DFT results

Crystal	Space group	Functional	Remark	Magnetic moment [μB per atom]
hexagonal NaMo3Te3	P63/m, #176	DFT-r2SCAN	-	0.0
orthorhombic GeAsSe	Pnna, #52	r2SCAN+D4	-	0.0
tetragonal LiAu4	I4/m, #87	DFT-PBEsol	-	0.0
triclinic K4Cu2O3	P-1, #2	r2SCAN+U	-	0.0
tetragonal Ti3WO	P4/mmm, #123	DFT-r2SCAN	the magnetic order is undecided	0.0
trigonal zirconium disulphide	P-3m1, #164	vdW-DF-cx	-	0.0
tetragonal HfPd8	I4/mmm, #139	DFT-r2SCAN	-	0.0
SiO2	P61	DFT-r2SCAN	-	0.0
triclinic MnFe3O4	P-1, #2	r2SCAN+U	-	0.1
orthorhombic Hf4V2O13	Ima2, #46	r2SCAN+U	-	0.0
orthorhombic TiTaWSb	Pmmm, #47	DFT-r2SCAN	-	0.0
rhombohedral RaTcO3	R-3m, #166	DFT-r2SCAN	-	0.0
fluorite-type cobalt disilicide	Fm-3m, #225	DFT-r2SCAN	-	0.0
orthorhombic NbZn2Ga	Cmcm, #63	DFT-r2SCAN	-	0.0
hexagonal cadmium monosulfide	P63/mmc, #194	r2SCAN+D4	-	0.0
orthorhombic cobalt monoboride	Pnma, #62	DFT-r2SCAN	-	0.0
trigonal La2AlI3	P-3m1, #164	DFT-PBEsol	the magnetic order is undecided	0.2
hexagonal CrRe4N3	P-6m2, #187	revTPSS	-	0.0
tetragonal Nd2BiHfO4	P4/mmm, #123	DFT-r2SCAN	4f moments left out	0.0
rhombohedral CsRu(CN)3	R3m, #160	r2SCAN+rVV10	-	0.0
orthorhombic La4BiHO3Te	Pmm2, #25	DFT-HSE06	-	0.0
monoclinic magnesium dititanate	C2/c, #15	DFT-r2SCAN	-	0.0
Mo2RuAl4B2	Pmmm	DFT-r2SCAN	-	0.0
GeAs2	P-421m	DFT-r2SCAN	-	0.0
W2AlB2	P4/mbm	r2SCAN+rVV10	-	0.0
CrB-type ScGa	-	DFT-r2SCAN	the magnetic order is undecided	0.1
stannite Cu2ZnSiTe4	-	DFT-r2SCAN	-	0.0
rhombohedral Cu3AuBe4	R3, #146	DFT-r2SCAN	-	0.0
2H-barium manganese trioxide	P63/mmc, #194	r2SCAN+U	-	0.0
TiB2O5	P21/c	DFT-r2SCAN	-	0.0
rhombohedral GeTe3	R-3m, #166	vdW-DF3-opt2	-	0.0
cubic Si28BC31P4	P-43m, #215	DFT-r2SCAN	-	0.0